At the r²SCAN level, the (110) surface plane of orthorhombic AgCu₉ (Pmmm, #47) (4.2 Å slab) shows a surface energy of 1.43 J/m².
According to GGA-PBEsol, monoclinic W₄Mo₂C₃ (Cm, #8) has a density of states within about 0.4 eV of the Fermi level of 0.572 states/eV per atom.
According to r2SCAN+D4, the (010) surface of Mg2Cd2STe3 (Cm) (6.7 Å film) has an ionization energy of 5.77 eV.
According to vdW-DF, hexagonal Mg₅Ni (P6̄2m, #189) has a density of states within about 0.4 eV of the Fermi level of 0.435 states/eV per atom.
At the GGA-PBEsol level, the (110) surface plane of orthorhombic FeCo₃Ge (Cmcm, #63) (7.6 Å slab) shows a work function of 4.54 eV.
According to HSE06, the (110) surface plane of tetragonal BeCdO₂ (I4̄2d, #122) (8.2 Å slab) has a calculated band gap of 3.11 eV.
At the HSE06 level, a (101) film of Nb2Pt (about 12 Å thick) shows a density of states within about 0.2 eV of the Fermi level of 0.805 states/eV per atom.
At the mBEEF level, Pt incorporated on the Sn sublattice in zeta′-Au₅Sn (with 25% platinum) (remark: doubtful) shows a density of states within about 0.4 eV of the Fermi level of 0.360 states/eV per atom.
According to r²SCAN, Sn incorporated on the W sublattice (site 1 of 3) in monoclinic ditungsten trinitride (Cm, #8) (1 out of 12) has a substitution energy of 7.68 eV.
At the HSE06 level, the (010) surface of SrLaGa2 (P21/m) (8.7 Å film) shows a calculated band gap of 0.00 eV.
According to r²SCAN, a neutral Ge interstitial in La8GeSe4S3 (R-3m) (32-atom cell) has a density of states within about 0.4 eV of the Fermi level of 0.440 states/eV per atom.
At the r²SCAN level, the (110) surface plane of cubic ScZrRh₂ (Fm3̄m, #225) (6.8 Å slab) shows a surface energy of 1.62 J/m².
According to HISS, the (010) surface plane of orthorhombic Ca₄AuAgN₂ (Amm2, #38) (7.0 Å slab) (remark: doubtful: it includes the strain energy of another functional's geometry) has a surface energy of 1.22 J/m².
According to GGA-PBEsol, a neutral Ta-on-Ir antisite in Hf2TaIr (P4/mmm) (32-atom cell) has a density of states within about 0.4 eV of the Fermi level of 0.924 states/eV per atom.
According to HISS, a (101̄0) thin film of Au₅Al (film thickness ca. 13 Å, Miller–Bravais indices {11-20} in the hexagonal parent, Hg substitution at the outermost Au positions) has a work function of 4.53 eV.
According to SevenNet-l3i5 (machine-learned potential), YRu4P12 (Im-3) has a formation energy of -0.68 eV per atom.
According to GGA-PBEsol, the (010) surface plane of orthorhombic Sc₂NiAs (Amm2, #38) (5.5 Å slab) has a work function of 3.84 eV.
At the LDA level, the (11-20) surface of BaIr (R-3m) (4.4 Å film) shows a work function of 2.24 eV.
According to AM05, Y4PtZn2Al (R-3m) has a density of states within about 0.4 eV of the Fermi level of 0.605 states/eV per atom.
According to GGA-PBEsol, the (112̄0) surface plane of trigonal Na₂LiCoH₆ (P3̄m1, #164) (7.5 Å slab) has a surface energy of 0.43 J/m².
According to r²SCAN, Mg2AgGa8 (P4/mmm) has a lattice constant a of 4.098 Å and a lattice constant c of 11.96 Å.
At the SevenNet-0 (machine-learned potential) level, orthorhombic Al₂InGaP₃Sb (Amm2, #38) shows a formation energy of -0.37 eV per atom.
At the BEEF-vdW level, the (100) surface plane of tetragonal Mg₅Ga₄Al₄ (I4/m, #87) (7.7 Å slab) shows a work function of 3.97 eV.
At the GGA-PBEsol level, spinel cadmium aluminate shows a bulk modulus of 187 GPa.